DFT results

Task: estimate the harmonic transition-state theory on rev-vdW-DF2 result for the reaction hfac* + HI* → Hhfac* + I* on Ir(111) (Hhfac: hexafluoroacetylacetone (enol), hfac: hexafluoroacetylacetonate) (remark: this method missed its lab check on barriers).
Answer: log10 of the forward rate constant in s⁻¹ (200 °C, per site at unit coverages) 11.8, log10 of the forward rate constant in s⁻¹ (300 °C, per site at unit coverages) 11.8, log10 of the forward rate constant in s⁻¹ (400 °C, per site at unit coverages) 11.8 and log10 of the backward rate constant in s⁻¹ (300 °C, per site at unit coverages) -1.6

Q: What does DFT-r2SCAN give for hexagonal ZrPtGa (P$\bar{6}$2m) (r2SCAN-relaxed structure)?
A: The ballistic conductance per area (across the (0001) plane) is 0.528 ×10¹⁵ S/m², the ballistic conductance per area (across the (10-10) plane) is 0.0658 ×10¹⁵ S/m², the ballistic conductance per area (across the (11-20) plane) is 0.0653 ×10¹⁵ S/m² and the ballistic conductance per area (across the (10-11) plane) is 0.456 ×10¹⁵ S/m².

Task: estimate the transition-state theory on ωB97M-V//r2SCAN+rVV10 result for N,N-dimethylaniline adsorbed on amorphous Al2O3 with 7.2 OH per nm² (1.11 nm² cell) (remark: not checked against measurements; one patch of a glass that a learned potential made; the slab has a lower form).
Answer: Arrhenius activation energy of molecular desorption (250 °C) 1.44 eV, log10 of the rate constant of molecular desorption in s⁻¹ (150 °C) 2.2, log10 of the rate constant of molecular desorption in s⁻¹ (250 °C) 5.5, log10 of the rate constant of molecular desorption in s⁻¹ (350 °C) 7.7 and log10 of the rate constant of molecular desorption in s⁻¹ (450 °C) 9.3

Task: estimate the rev-vdW-DF2 result for the elementary step CHNH* → CH* + NH* on NiAl(110) with mixed Al/Ni termination (remark: this method missed its lab check).
Answer: activation barrier from the adsorbed reactant 0.88 eV